Calculated properties

DFT-HSE06 predicts that the (Nb_{Hf}–Si_{Hf}) defect complex in monoclinic HfO2 (#14) (charge -2, spin 1/2, about C1 symmetry, nucleus: O with 1 Si at 1.68 Å and 2 Hf at 2.11 to 2.19 Å, 4.43 Å from the atom with the most spin) (remark: may be spin-contaminated) has a p-projected spin magnetization within the atom's PAW sphere of -0.035 electrons.